According to r2SCAN+D3(BJ), perovskite MgGeO3 (Pnma, No. 62) has a relative total energy (P4mm phase taken as zero) of -235.8 meV per atom.